Crystal, Symmetry, Functional, Remark, Formation energy [eV per atom], measured
hexagonal InS, "P6̄m2, No. 187", r2SCAN+D4, doubtful: it includes the strain energy of another functional's geometry, -0.74, "InS (Pnnm): formation enthalpy = -140.6 kJ/mol, or -0.7286 eV/atom (298 K)"